First-principles data

Q: What does OFR2 give for a Sn-for-Ti substitution (Sn_Ti) (site 2 of 4) in tetragonal TiZrN2 (P4mm) (12.5% Sn substitution)?
A: The electronic DOS in a window of about ±0.4 eV centered on the Fermi energy is 0.428 states/eV per atom.

Task: estimate the HSE06 result for a neutral Al-on-Hf antisite (Al_Hf) in tetragonal Al5CoHf (P4/mmm) (supercell size: 28 atoms, reference: pure elements) (remark: doubtful: it includes the strain energy of another functional's geometry).
Answer: E_f 2.53 eV

Q: What does optB88-vdW give for a Pb-for-In substitution (Pb_In) in hexagonal GaInNb4B2 (P-6m2) (1/4 substitution) (remark: doubtful: it includes the strain energy of another functional's geometry)?
A: The substitution energy is 0.49 eV.

Task: estimate the HSE06 result for the (1 0 1) facet of tetragonal copper sulfate (P-42c) (t_film = 11.8 Å) (remark: doubtful).
Answer: computed band gap 1.56 eV

Q: What does PBEsol give for cubic Al8IrAgCo6 (Pm-3m)?
A: The atomic volume is 12.2 Å^3/atom.

Q: What does r2SCAN give for a N-for-O substitution (N_O) (4-fold site) in monoclinic WCu2O5 (C2/m) (1/20 substitution)?
A: The substitution energy is 3.53 eV.

Task: estimate the r2SCAN-L result for a neutral In vacancy (V_In) (6-fold site) in monoclinic In2Au3Pt (C2/m) (36 atoms/cell).
Answer: electronic DOS in a window of about ±0.4 eV centered on the Fermi energy 0.343 states/eV per atom

Task: estimate the HSE06 result for the (1 0 0) facet of tetragonal ZnCuMg6 (I4/mmm) (t_film = 11.0 Å) (remark: doubtful).
Answer: electronic DOS in a window of about ±0.2 eV centered on the Fermi energy 0.373 states/eV per atom